Computed values

AM05 run on InAl3N3P in Amm2 finished: density of states within about 0.2 eV of the Fermi energy = 0.116 states/eV per atom
r2SCAN run on Sn3C in P63mc finished: density of states within about 0.2 eV of the Fermi energy = 0.408 states/eV per atom
r2SCAN run on SrNiGa3 in I4mm finished: density of states within about 0.2 eV of the Fermi energy = 0.464 states/eV per atom, polarization-averaged intraband plasma energy = 5.540 eV, bare in-plane plasma frequency ωp,ab = 5.731 eV, Drude plasma frequency for light polarized along c = 5.139 eV, ρ × λ (directional average) = 11.48 10⁻¹⁶ Ω m², ρλ figure of merit for basal-plane transport = 10.52 10⁻¹⁶ Ω m²
PBEsol run on RhCd in P213 finished: density of states within about 0.2 eV of the Fermi energy = 0.965 states/eV per atom
r2SCAN run on Ni7Al in I4/mmm finished: density of states within about 0.2 eV of the Fermi energy = 0.962 states/eV per atom, spin polarisation near the Fermi level = -58.46 %, maximum local spin moment = 0.747 μB
LDA run on ZrNiCuAl in F-43m finished: density of states within about 0.2 eV of the Fermi energy = 0.431 states/eV per atom, avg. Fermi velocity vF = 3.902 10⁵ m/s
rev-vdW-DF2 run on In2AlNAs2 in P3m1 finished: density of states within about 0.2 eV of the Fermi energy = 0.115 states/eV per atom
OFR2 run on HfZrMo2 in P4/mmm, at the lattice parameters of HfTaMo2 finished: density of states within about 0.2 eV of the Fermi energy = 1.523 states/eV per atom, avg. Fermi velocity vF = 4.213 10⁵ m/s